First-principles data

LDA predicts that Pb-doped rutile TiO$_{2}$ with 2 Pb replacing Ti and 2 O vacancies per 8 formula units (stress-free Cm structure, most stable atomic arrangement found, ideal rutile cell setting (a ≤ b)) (remark: not checked against measurements; the rutile cell is probably only metastable; the rutile cell is partly reconstructed; undoped rutile TiO2 comes out much too soft; includes local shifts around the defects) has a mean polar displacement Δ_Ti along a of 0.010 angstrom, a mean polar off-centring of titanium along the b axis of 0.010 angstrom and a mean polar displacement Δ_Ti along c of 0.103 angstrom.